Li2 Zn1 in Cmcm was studied in HSE, where its volume equals 16.1 Å³/atom.
S1 Zr2 in P6$_3$/mmc (uniaxial strain ε = -1.5% along [0001]) was studied in r²SCAN (remark: without LO-TO splitting), where its highest zone-center phonon equals 326 cm-1.
Within GGA-PBEsol, Ag2 Ca1 P2 Sr1 in P-3m1 is found to have a lowest optical phonon at the zone centre (negative if imaginary) of 65.91 cm⁻¹.
F3 O3 Rb3 W1 in R3 was studied in DD-RSH-CAM, where its calculated band gap equals 9.03 eV.
Al3 Co4 Ge1 in P4/mmm (ε$_{biax}$ = -2% in the (001) plane) was studied in GGA-PBEsol (remark: without LO-TO splitting), where its highest zone-center phonon equals 403 cm-1.
Within GGA-PBEsol, Pb1 S2 in Pnnm is found to have a lowest optical phonon at the zone centre (negative if imaginary) of -48.46 cm⁻¹.
Within GGA-PBEsol, C1 Ge1 Mo2 in R3m is found to have a resistivity at 300 K of 41.6 μΩ cm.
Cs2 Mg1 Pb1 Te4 in I-42m was studied in DD-r²SCANH, where its calculated smallest direct gap equals 1.692 eV.
Within r²SCAN+D3(BJ)-ATM, BeZn3STe3 in R3m is found to have a volume of 24.3 Å³/atom.
Al2 Cd3 Si2 Sr2 Zn1 in C2 was studied in r²SCAN, where its volume equals 22.3 Å³/atom.
Ca1 Ga2 N2 P2 Si1 in Fmm2 was studied in SevenNet-0 (machine-learned potential) (remark: doubtful: the cell and its end members may not have kept one structure), where its energy of mixing from CaGa2SiN4 and CaGa2SiP4 in the I-42m structure equals 111.0 meV/atom.
V3Mo3Al2C4 in P3m1 was studied in r²SCAN, where its formation energy equals -0.33 eV/atom.